First-principles data

Calculations on the gas-phase dissociative ionization e⁻ + SeMe(NEt2) → SeMe⁺ + NEt2 + 2 e⁻ with PBE0-D3(BJ)//ωB97X-D3(BJ) (remark: not checked against measurements) yield a thermodynamic threshold (T = 0 K) of 10.72 eV.

With CCSD(T)//ωB97X-D3(BJ), we obtain for the gas-phase dissociative electron attachment e⁻ + CrO2H(OiPr) → CrO2(OiPr) + H⁻ (remark: not checked against measurements; some of this molecule's thresholds have a large triples correction; spin-contaminated) a thermodynamic threshold (T = 0 K) of 1.89 eV.

With CCSD(T)//ωB97X-D3(BJ), we obtain for the gas-phase dissociative electron attachment e⁻ + Ni(EtCp)H → Ni(EtCp)⁻ + H (remark: not checked against measurements; a ground state's spin is unsure) a thermodynamic threshold (T = 0 K) of 2.13 eV.

With ωB97M-V//ωB97X-D3(BJ), we obtain for the gas-phase dissociative ionization e⁻ + Sc(NHMe)3 → Sc(NHMe)2⁺ + NHMe + 2 e⁻ (remark: not checked against measurements) a thermodynamic threshold (T = 0 K) of 9.45 eV.